Calculated properties

At the rev-vdW-DF2 level, the band of the antisymmetric Cu-N stretch of N bonded to two C and two Cu (mixed with the skeletal bend at N bonded to two C and two Cu; one mode per cell) at the reacting site after the step SiMe3(NMe2) → SiMe3* + NMe2* on Cu(110) (clean) (simulation cell of 1.1 nm²) (remark: not checked against measurements; the product may have lower forms) shows an infrared intensity (per cell, field normal to the surface) of 0.0 km/mol. At the GGA-PBEsol level, the band of the Si-N stretch of NH2 bonded to Hf and Si (the lower in wavenumber of 2 such; 2 modes per cell) at the reacting site before the step N-HfCl2(NH2)* + NH3 → N-HfCl(NH2)2* + HCl (earlier: HfCl4 binds at N-H and loses Cl as HCl, then NH3 replaces the grafted group's Cl with NH2, releasing HCl) on β-Si3N4(0001) with 6.0 NH2 and 6.0 NH per nm² (1.5 nm² cell) (remark: not checked against measurements; less sure, as it couples to atoms that were held; rough, from few k-points) shows an infrared intensity (per cell, summed over both in-plane directions) of 270 km/mol. At the GGA-PBEsol level, the band of the Ge-H stretch of GeH bonded to Ge and two Si (one mode per cell) at the reacting site after the step Ge2H6(g) → Ge2H5* + H* (at the two atoms of one dimer (bare Ge and bare Ge)) on adsorbate-free Si(001)-(2x1) (simulation cell of 2.4 nm²) (remark: not checked against measurements; the product may have lower forms) shows an infrared intensity (per cell, field normal to the surface) of 13 km/mol. According to rev-vdW-DF2, the band of the O-C stretch of CH2 bonded to C and O (mixed with the C-C stretch of CH3 bonded to C; the 3rd highest in wavenumber of 3 such; one mode per cell) at the reacting site after the step O-H* + Hf(OEt)4 → O-Hf(OEt)3* + EtOH on alpha-cristobalite SiO2 (101) surface carrying 4.9 × 10¹⁴ single silanols/cm² (simulation cell of 1.6 nm²) (remark: not checked against measurements; the product may have lower forms) has an infrared intensity (per cell, field normal to the surface) of 17 km/mol. According to GGA-PBEsol, the band of the Si-O stretch of O bonded to two Al and Si (mixed with the bend of OH bonded to two Al; skeletal bend at Si bonded to three C and O; one mode per cell) at the reacting site before the step O-SiMe3* + Al2Me6 → O-Al2Me5* + SiMe4 (earlier: SiMe3(NMe2) binds at O-H and loses NMe2 as HNMe2) on surface-hydroxylated α-Al2O3(0001) with bridge-bonded OH at an areal density of 15.3 nm⁻² (simulation cell of 1.4 nm²) (remark: not checked against measurements) has an infrared intensity (per cell, field normal to the surface) of 91 km/mol. According to rev-vdW-DF2, the band of the Si-O stretch of OH bonded to Si (mixed with the bend of OH bonded to Ga and In; bend of OH bonded to two Zn; one mode per cell) at the reacting site after the step O-SiH3* + H2O → O-SiH2(OH)* + H2 (earlier: SiH3(NiPr2) binds at O-H and loses NiPr2 as HNiPr2) on amorphous InGaZnO4 slab bearing 6.9 OH per square nanometer of surface (simulation cell of 1.2 nm²) (remark: not checked against measurements; one small patch, and a learned potential made the glass; the product may have lower forms) has an infrared intensity (per cell, field normal to the surface) of 9.9 km/mol. At the rev-vdW-DF2 level, the band of the antisymmetric Hf-O stretch of O bonded to three Hf (mixed with the skeletal bend at Hf bonded to Cl and four O; Hf-O stretch of O bonded to two Hf; the 2nd highest in wavenumber of 3 such; one mode per cell) at the reacting site after the step O-H* + (O)2HfCl2* → (O)3HfCl* + HCl (earlier: HfCl4 binds at O-H and loses Cl as HCl, then the grafted group loses Cl as HCl to another O-H; one surface proton had also moved) on OH-terminated monoclinic HfO2(001) (7.6 bridging OH nm⁻²) (simulation cell of 1.1 nm²) (remark: not checked against measurements; the product may have lower forms; less sure, as it couples to atoms that were held) shows an infrared intensity (per cell, field normal to the surface) of 0.6 km/mol. According to GGA-PBEsol, the band of the rock of CH3 bonded to Si (the higher in wavenumber of 2 such; one mode per cell) at the reacting site after the step SiMe3* → SiMe2* + Me* (earlier: SiMe3(NMe2) dissociates at its bond to NMe2) on Ru(0001) (clean) (simulation cell of 1.0 nm²) (remark: not checked against measurements; the product may have lower forms) has an infrared intensity (per cell, field normal to the surface) of 15 km/mol.